[a collision-limit estimate on r2SCAN-D4//PBE0-D3(BJ)] gas-phase reaction TaCl3(OH)2 → TaCl2(OH)2 + Cl (remark: not checked against measurements): log10 of an upper bound on the high-pressure rate constant in s⁻¹ (200 °C) = -27.2, log10 of an upper bound on the high-pressure rate constant in s⁻¹ (300 °C) = -19.5, log10 of an upper bound on the high-pressure rate constant in s⁻¹ (400 °C) = -14.0
[a collision-limit estimate on CCSD(T)//PBE0-D3(BJ)] gas-phase reaction InBr2 → InBr + Br (remark: not checked against measurements): log10 of an upper bound on the high-pressure rate constant in s⁻¹ (200 °C) = 1.0, log10 of an upper bound on the high-pressure rate constant in s⁻¹ (300 °C) = 3.4, log10 of an upper bound on the high-pressure rate constant in s⁻¹ (400 °C) = 5.2
[a collision-limit estimate on ωB97M-V//PBE0-D3(BJ)] gas-phase reaction SnF(OH)3 → SnF(OH)2 + OH (remark: not checked against measurements): log10 of an upper bound on the high-pressure rate constant in s⁻¹ (200 °C) = -22.4, log10 of an upper bound on the high-pressure rate constant in s⁻¹ (300 °C) = -15.5, log10 of an upper bound on the high-pressure rate constant in s⁻¹ (400 °C) = -10.6
[a collision-limit estimate on PBE0-D3(BJ)] gas-phase reaction Cu(hfac)(CNMe) → Cu(hfac) + CNMe, CNMe: methyl isocyanide, hfac: hexafluoroacetylacetonato (remark: not checked against measurements): log10 of an upper bound on the high-pressure rate constant in s⁻¹ (200 °C) = -4.7, log10 of an upper bound on the high-pressure rate constant in s⁻¹ (300 °C) = -0.9, log10 of an upper bound on the high-pressure rate constant in s⁻¹ (400 °C) = 1.7
[a collision-limit estimate on PBE0-D3(BJ)] the gas-phase reaction AsMe2(hmds) → AsMe2 + hmds, hmds: bis(trimethylsilyl)amido (remark: not checked against measurements): log10 of an upper bound on the high-pressure rate constant in s⁻¹ (200 °C) = -10.2, log10 of an upper bound on the high-pressure rate constant in s⁻¹ (300 °C) = -4.8, log10 of an upper bound on the high-pressure rate constant in s⁻¹ (400 °C) = -1.0
[a collision-limit estimate on CCSD(T)//PBE0-D3(BJ)] gas-phase reaction YCp2(tBu) → YCp2 + tBu (remark: not checked against measurements; the program warned about an electronic state): log10 of an upper bound on the high-pressure rate constant in s⁻¹ (200 °C) = -6.9, log10 of an upper bound on the high-pressure rate constant in s⁻¹ (300 °C) = -2.1, log10 of an upper bound on the high-pressure rate constant in s⁻¹ (400 °C) = 1.2
[a collision-limit estimate on ωB97M-V//PBE0-D3(BJ)] the gas-phase reaction BMe2(NH2) → BMe2 + NH2 (remark: not checked against measurements): log10 of an upper bound on the high-pressure rate constant in s⁻¹ (200 °C) = -44.0, log10 of an upper bound on the high-pressure rate constant in s⁻¹ (300 °C) = -33.0, log10 of an upper bound on the high-pressure rate constant in s⁻¹ (400 °C) = -25.2
[a collision-limit estimate on ωB97M(2)//PBE0-D3(BJ)] gas-phase reaction SeCl(NMe2) → SeCl + NMe2 (remark: not checked against measurements): log10 of an upper bound on the high-pressure rate constant in s⁻¹ (200 °C) = -7.8, log10 of an upper bound on the high-pressure rate constant in s⁻¹ (300 °C) = -3.3, log10 of an upper bound on the high-pressure rate constant in s⁻¹ (400 °C) = -0.1